Task: estimate the DFT-HSE06 result for the (010) surface of SnAu9 in C2/m (8.3 Å thick film).
Answer: density of states within about 0.2 eV of the Fermi energy 0.267 states/eV per atom

Task: estimate the HISS+SOC result for the (110) surface of Sn2Au2PdSb2 in C2/m (11.9 Å thick film).
Answer: density of states within about 0.2 eV of the Fermi energy 0.289 states/eV per atom